A neutral Tm vacancy in Al<sub>2</sub>Tm [Fd-3m] (Al-rich case, periodic cell with 24 atoms) was studied in MACE-MPA-0 (machine-learned potential), where its defect formation energy equals 0.80 eV.